DFT results

At the r²SCAN+rVV10 level, a gain peak (mostly the symmetric Ge-H stretch of GeH3 bonded to Ge) in the infrared difference spectrum (after less before, reacting groups only, field normal to the surface, 20 cm-1 line width) of the step GeH4(g) + Cl* → GeH3* + HCl(g) (at a surface Ge atom next to Si) on Cl-terminated Si(001)-(2×1) (2.4 nm² cell) (remark: not checked against measurements; this method's intensities are noisy on Si and Ge, and weak ones by twofold or more; the product may have lower forms) shows an increase in infrared intensity per cell (equivalent single line of the same height) of 16 km/mol.